Simulation summary

Crystal & Symmetry & Case & Functional & Remark & Result \\
\hline
CoPt2Al4 & R-3m & (0001) surface, 13.5 Å film & LDA (VWN) & doubtful: the average over energy may be far from the value at the Fermi level itself, and can even change the other way & near-Fermi-level density of states (DOS, window half-width ≈ 0.2 eV) 0.163 states/eV per atom \\
cobalt zirconium germanide Co$_{2}$ZrGe$_{2}$ & I4/mmm & (100)-oriented surface, thickness t = 5.7 Å & MACE-MPA-0 (machine-learned potential) & - & E$_{surf}$ 1.97 J m⁻² \\